Computed values

At the r²SCAN+SOC level, lead dioxide (Pnma) shows an electronic density of states near the Fermi level (within about 0.4 eV) of 0.538 states/eV per atom.

According to HSE06, Nb5In (P4/mmm) (remark: doubtful: it includes the strain energy of another functional's geometry) has an E_f of -0.05 eV per atom.

At the HSE06 level, the (110) surface plane of Hf₅Rh₄Ru (P4/mmm) (4.6 Å film) (remark: doubtful: it includes the strain energy of another functional's geometry) shows a surface energy per unit area of 1.66 J/m².

According to r2SCAN, Cd₈O₁₅SeZn₈ (R3m) has a cell parameter a of 6.794 Å and a unit-cell edge length c of 34.65 Å.

At the r2SCAN level, C₂CaRu₂ (I4/mmm) shows a cell parameter a of 3.789 Å and a unit-cell edge length c of 9.919 Å.

At the r2SCAN level, the neutral vanadium vacancy in perovskite potassium vanadium trifluoride (Pm3̄m) (40-atom cell) (remark: not the ground state) shows a mean outward displacement of first-shell atoms from the defect site of 0.133 Å and a maximum host-atom displacement Δr_max of 0.273 Å.

According to HISS, a Ni atom occupying an Al lattice site in AlGa₄Y (Pmma) (1 in 4) has an electronic density of states near the Fermi level (within about 0.4 eV) of 0.311 states/eV per atom.

According to PBEsol, F₆InMoZn (P312) has a volume of 16.9 Å^3/atom.